DFT results

MACE-MPA-0 (machine-learned potential) gives Mg2Hg3SSe4 (R3m) (remark: without LO-TO splitting) an ω_max(Γ) of 288 1/cm.